Simulation summary

According to ωB97M-V/C-PCM//B3LYP-D4, the oxidation of the Cd–Te bond in the CdTe cluster model Cd(OH)(H2O)2-TeH by Br2 in aqueous solution (3 further explicit waters, etchant at 1 mol/L, multistep oxidation) (remark: this method missed its lab check; in ωB97M-V/SMD it lies below a neighboring minimum, so is no barrier from that side; the vibrations don't confirm a saddle; a structure keeps a stray imaginary mode; includes the metal's uptake of water; the metal may hold too few waters) has a Gibbs energy of the fourth transition state relative to the separated reactants (Cd-Br forms and Cd-Te breaks, 25 °C) of -163.6 kJ/mol.

At the r²SCAN level, B on Al's site next to C on N's site in wurtzite AlN (P63mc) (charge +2, Cs symmetry, local vibrational mode: the 2nd highest of 2) shows a change in harmonic wavenumber when the defect's boron-11 atom is replaced by boron-10 of 27.3 cm⁻¹.

According to transition-state theory with Eckart tunneling on ωB97M-V//ωB97X-D3(BJ), the gas-phase ligand exchange Ru(CH2CHCH2)2(cod) + BH3 → RuH(CH2CHCH2)(cod) + BH2CH2CHCH2 (cod: 1,5-cyclooctadiene) (remark: not checked against measurements; one step's saddle wasn't found in DFT) has a log10 of the per-collision reaction probability at 100 °C in the high-pressure limit of -10.9, a log10 of the per-collision reaction probability at 200 °C in the high-pressure limit of -9.5, a log10 of the per-collision reaction probability at 300 °C in the high-pressure limit of -8.6 and a log10 of the per-collision reaction probability at 400 °C in the high-pressure limit of -8.0.

At the rev-vdW-DF2 level, the band of the C-C stretch of CH3 bonded to C (mixed with the C-C stretch of CH2 bonded to C and Si; one mode per cell) at the reacting site after the step O-H* + Si(nPr)Cl3 → O-Si(nPr)Cl2* + HCl on amorphous SiO2 with a surface OH density of 4.1 nm⁻² (1.5 nm² cell) (remark: such values missed their lab check in r2SCAN+rVV10; one small patch, and a learned potential made the glass; the product may have lower forms) shows a harmonic vibrational wavenumber ν̃ of 1021 cm⁻¹.